Simulation summary

formula; case; functional; remark; result
gaseous SiH3(SMe); name: (methanethiolato)silane; ωB97M-V without VV10//ωB97X-D3(BJ); -; μ_tot 1.37 D
gas-phase dissociation Ti(NMe2)(OH)2 → Ti(OH)2 + NMe2; -; ωB97M-V//ωB97X-D3(BJ); not checked against measurements; bond dissociation energy D_0 3.47 eV